Computed values

We ran HSE12s on spinel Ni₂GeO₄ and found that its lowest optical phonon at the zone centre (negative if imaginary) is 171.3 cm⁻¹.